DFT results

formula	case	theory	remark	lg(r_net / s⁻¹) per site, competing pathways excluded, T = 250 °C	lg(r_net / s⁻¹) per site, competing pathways excluded, T = 400 °C	lg(r_net / s⁻¹) per site, competing pathways excluded, T = 550 °C
a-SiO₂ (4.1 OH/nm²)	reaction O-H* + MoF6 → O-MoF5* + HF at a full inhibitor layer of acetic acid (bound by AcOH + OH* → C2H3O2* + H2O; 3.4 per nm²), at a gas pressure of 10 Pa, in a 1.45 nm² simulation cell	transition-state theory on r²SCAN+rVV10	not checked against measurements; one patch of a glass that a learned potential made; the slab has a lower form; with estimated vibrations	-16.3	-13.0	-10.9